compound	symmetry	system	expt.	theory	remark	specific surface energy [J m-2]
WTiO4	Cmmm	(010) surface, 13.7 Å film	-	PBEsol	-	0.85
(100)-oriented O₆PbSrTiZr surface	#82	8.6 Å thick	-	MACE-MPA-0 (machine-learned potential)	-	0.84
Al2AsSb	Cm	(010) surface, 7.9 Å film	-	PBEsol	-	0.67
Mg2HgZnO4	Amm2	(010) surface, 12.0 Å film	-	MACE-MPA-0 (machine-learned potential)	-	0.69
(11-20)-oriented rhombohedral bismuth surface	-	9.2 Å thick	Bi (phase not stated): mean surface energy 0.55 J/m² (523 K, approximate value)	PBE	-	0.31
CrB	Cmcm	(001) surface, 5.8 Å film	-	PET-OMat-S (machine-learned potential)	-	3.88
FeCoPt2	Pmmm	(110) surface, 6.6 Å film	-	PBEsol	doubtful: it includes the strain energy of another functional's geometry	2.08
Sc2GaN3	P-3m1	(10-10) surface, 10.8 Å film	-	PBE	doubtful: it includes the strain energy of another functional's geometry	2.82
(010)-oriented AlAs₃Ga₂In₃P₃ surface	#8	6.1 Å thick	-	r2SCAN+D3(BJ)	doubtful: it includes the strain energy of another functional's geometry	0.79
TlI (thallium iodide)	#225	(001) surface plane, 7.1 Å thick	-	SCAN	doubtful: it includes the strain energy of another functional's geometry	0.08
HfNiSi	F-43m	(110) surface, 4.0 Å film	-	PBEsol	-	2.41
(110)-oriented CdHf surface	#129	4.3 Å thick	-	PBEsol	-	1.46
Mg3P2	P-3m1	(11-20) surface, 8.3 Å film	-	PBEsol+D3	doubtful: it includes the strain energy of another functional's geometry	1.22
(001)-oriented AgW₂ surface	#69	13.9 Å thick	-	EAM (force field)	-	3.07
(11-20)-oriented delafossite copper indium oxide surface	#166	5.0 Å thick	-	PET-MAD-S 1.6 (machine-learned potential)	-	1.13
B2Te5	I4/m	(100) surface, 16.0 Å film	-	PET-OMAD-S (machine-learned potential)	-	0.24
Ga3AsSb2	Imm2	(010) surface, 12.7 Å film	-	PBEsol	-	0.56
rock-salt ScN	Fm-3m	(001) surface, 4.5 Å film	-	PET-MAD-S 1.6+D3(BJ) (machine-learned potential)	-	1.71
W	Im-3m	(111) surface, 5.5 Å film	W (Im-3m): mean surface energy 2.8 J/m² (crystal-vapor)	PBE	-	3.55
(010)-oriented orthorhombic copper germanium selenide surface	#44	17.8 Å thick	-	r2SCAN+rVV10	doubtful: it includes the strain energy of another functional's geometry	0.44
(10-10)-oriented CrPtSb₂ surface	#164	7.1 Å thick	-	MACE-MPA-0 (machine-learned potential)	-	0.67
(110)-oriented HfNTi surface	#31	8.0 Å thick	-	PBE	doubtful: it includes the strain energy of another functional's geometry	2.40
(010)-oriented CoFe surface	#65	4.0 Å thick	-	SevenNet-l3i5 (machine-learned potential)	-	2.36
(110)-oriented B1 yttrium nitride surface	-	10.3 Å thick	-	PBE	doubtful: it includes the strain energy of another functional's geometry	2.10